Simulation summary

Formula	Case	Method	Result
4H-carborundum	Pt interstitial (Pt$_\text{i}$), 4H polytype, charge -1, spin 1/2, about C1 symmetry, nucleus: C with 3 Si at 1.79 to 1.91 Å and 1 Pt at 2.02 Å, 2.39 Å from the atom with the most spin	HSE06 hybrid DFT	isotropic ¹³C hyperfine coupling constant 27.7 MHz; ¹³C anisotropic hyperfine parameter b (A∥ = a + 2b) 8.52 MHz; spin density integrated over the atom's Voronoi cell 0.086 electrons; site-projected net spin of s character (PAW sphere) 0.005 electrons; p-orbital spin population in the atom's PAW sphere 0.045 electrons
cubic diamond (carbon)	complex of a B substitutional and a B substitutional (B$_\text{C}$–B$_\text{C}$), charge -1, spin 1/2, about D3d symmetry, nucleus: C with 4 C at 1.53 to 1.55 Å, 2.54 Å from the atom with the most spin, mean of 12 alike	PBEsol on HSE06 geometries	isotropic ¹³C hyperfine coupling constant -0.20 MHz; ¹³C anisotropic hyperfine parameter b (A∥ = a + 2b) 0.52 MHz; spin density integrated over the atom's Voronoi cell 0.003 electrons